DFT results

Formula  System  Functional  Remark  Solution energy (taking up monoclinic HfO2 and giving off rutile TiO2) [eV per Hf]  Doping-induced shift of the dopant-side vacuum level relative to the far-side vacuum level [eV]
I41/amd TiO2 (anatase) as a freestanding (101) slab 6 cation layers thick  2×1 cell, bare, doped with 1 Hf for Ti per 39 Å² cell, dopants in the second cation layer  PBEsol on r2SCAN+rVV10 geometries  not checked against measurements  0.481  0.10